We ran r2SCAN+U on Cs2Ag2Cr3O11 (No. 1) and found that its ρ is 3.60 g/cm^3 and its decomposition energy ΔEd (compound minus competing phases) is 45 meV/atom.